DFT results

Task: estimate the PBEsol ΔSCF on HSE06 geometries result for an Al atom (bonded to 4 O at 1.69 to 1.95 Å; 3.2 Å from the defect's centre; 0.3 Å into the amorphous InGaZn4O7 from the interface) at an O vacancy (charge 0; 1.0 Å into the amorphous InGaZn4O7 from the interface) in a stack of a-Al₂O₃/a-InGaZn₄O₇ stack (remark: atoms' shifts narrowly missed their lab check; one small model of the interface; includes a wider rearrangement of the stack; atoms move off their sites; the frozen core made Al's shifts 12% off in test molecules).
Answer: ΔBE (Al 2p, same atom, with defect minus without) 0.38 eV, Al 2p ΔBE, initial-state part (with defect minus without, same atom) 0.43 eV and final-state term of ΔE_B(Al 2p) relative to the same atom in the defect-free model -0.05 eV